Computed values

amorphous InGaZnO4 (a-InGaZnO4), O atom (bonded to 3 In and 1 Ga; 3.91 Å from the defect) at an O vacancy (charge +2; the missing O was bonded to 2 In and 1 Ga; nearest metals Ga at 2.1 Å, In at 2.5 Å, In at 2.5 Å, Ga at 2.6 Å and Ga at 3.3 Å) by LAK on r2SCAN geometries (remark: such values missed their lab check; a learned potential made the glass) → C_Q(¹⁷O) -1.29 MHz